## Mn6Fe3CoNi2 (space group Cm, No. 8)
DFT-HSE06 results
remark: doubtful: it includes the strain energy of another functional's geometry
energy of mixing from Mn2FeNi and Mn2FeCo in the Cm structure: -929.2 meV/atom